- SiO2 in non-crystalline form, one NO molecule, in the ring of 7 Si and 7 O forming one cell's limiting constriction, whose centre lies 2.22 Å from the nearest atom of the undistorted network, shortest contact 2.51 Å for N···O: r2SCAN+rVV10 (remark: not checked against measurements; a learned potential made the glass; the search can miss sites where the gas takes an electron or reacts) barrier to permeation (highest point of the easiest path through the glass, relative to the free gas) 0.46 eV, barrier to diffusion (highest point of the easiest path through the glass, relative to the lowest site) 0.82 eV, zero-point correction to the barrier to permeation 0.05 eV
- Si2N2O in non-crystalline form, one H2O molecule, in the ring of 7 Si, 5 N and 2 O forming one cell's limiting constriction, whose centre lies 1.89 Å from the nearest atom of the undistorted network, shortest contact 1.29 Å for H···O: r2SCAN on r2SCAN+rVV10 geometries (remark: not checked against measurements; a learned potential made the glass; for the intact gas, which may also react with the glass) barrier to permeation (highest point of the easiest path through the glass, relative to the free gas) 3.03 eV, barrier to diffusion (highest point of the easiest path through the glass, relative to the lowest site) 3.53 eV
- methylated silica glass (SiCOH) with three Si atoms for every two methyl groups (simulation cell Si27C18O45H54), one Kr atom, one amorphous cell, at the diffusion path's bottleneck, nearest atom 1.93 Å from its center in the gas-free matrix, minimum penetrant–matrix distance Kr–H 2.76 Å: r2SCAN on r2SCAN+rVV10 geometries (remark: not checked against measurements; the glass is a bond-switching model) barrier to permeation (highest point of the easiest path through the glass, relative to the free gas) 0.27 eV, barrier to diffusion (highest point of the easiest path through the glass, relative to the lowest site) 0.35 eV
- amorphous SiC:H with a hydrogen content of 42 at.% (simulation cell Si40C44H60), one Ne atom, at the bottleneck found in one amorphous cell, encircled by 9 Si and 9 C atoms, centered 1.67 Å from the closest unperturbed network atom, Ne and H making the closest contact at 2.05 Å: r2SCAN on r2SCAN+rVV10 geometries (remark: not checked against measurements; the glass is a bond-switching model) barrier to permeation (highest point of the easiest path through the glass, relative to the free gas) 1.00 eV, barrier to diffusion (highest point of the easiest path through the glass, relative to the lowest site) 1.06 eV
- borophosphosilicate glass (BPSG) with 3 B and 2 P atoms per 14 Si atoms (Si28B6P4O75 cell), one CO molecule, at one cell's bottleneck, in a ring of 5 Si, 1 B, 1 P and 7 O atoms, centred 2.26 Å from the nearest atom of the undisturbed glass, closest contact C to B 2.58 Å: rev-vdW-DF2 on r2SCAN+rVV10 geometries (remark: not checked against measurements; the glass is a bond-switching model) barrier to permeation (highest point of the easiest path through the glass, relative to the free gas) 0.73 eV, barrier to diffusion (highest point of the easiest path through the glass, relative to the lowest site) 0.96 eV
- low-k organosilicate glass (SiCOH) with a 1:1 CH3:Si ratio (Si22C22O33H66 supercell), one HF molecule, one amorphous cell, at the diffusion path's bottleneck, nearest atom 1.32 Å from its center in the gas-free matrix, minimum penetrant–matrix distance H–O 1.54 Å: r2SCAN+rVV10 (remark: not checked against measurements; the glass is a bond-switching model; a lower path may be missing) barrier to permeation (highest point of the easiest path through the glass, relative to the free gas) -0.18 eV, barrier to diffusion (highest point of the easiest path through the glass, relative to the lowest site) 0.39 eV, zero-point correction to the barrier to permeation 0.08 eV
- hydrogenated amorphous silicon (a-Si:H) containing 10% hydrogen (H12Si108 supercell), one CO molecule, one cell's permeation bottleneck, inside a ring of 16 Si, center 1.37 Å from the nearest original glass atom position, tightest contact 1.89 Å from C to H: r2SCAN on r2SCAN+rVV10 geometries (remark: not checked against measurements; a learned potential made the glass; for the intact gas, which may also react with the glass) barrier to permeation (highest point of the easiest path through the glass, relative to the free gas) 1.77 eV, barrier to diffusion (highest point of the easiest path through the glass, relative to the lowest site) 1.47 eV
- OSG (SiCOH) with a Si-CH2-Si to Si-O-Si ratio of 1:3 (Si32C16O48H32 cell), one CH4 molecule, single-cell bottleneck, center-to-nearest-atom distance 1.63 Å in the pristine glass, closest gas–glass approach 1.97 Å between H and H: PBE0-D3(BJ) on r2SCAN+rVV10 geometries (remark: not checked against measurements; the glass is a bond-switching model; one of the path's saddles is unconfirmed, so the barrier may be too low) barrier to permeation (highest point of the easiest path through the glass, relative to the free gas) 0.35 eV, barrier to diffusion (highest point of the easiest path through the glass, relative to the lowest site) 0.67 eV